## bilayer of α-In2Se3-type Al2Te3 (fourfold side down) on α-In2Se3-type Al2Te3 (fourfold side up) in AcBbA CbBaC stacking, stacking written from the bottom layer up, anion sites capitalized
HSE06-D3(BJ) on r2SCAN+rVV10 geometries results
remark: not checked against measurements; sensitive to the layer spacing, which this method didn't relax
energy relative to AcBbA BaAcB stacking: -6.67 meV per unit cell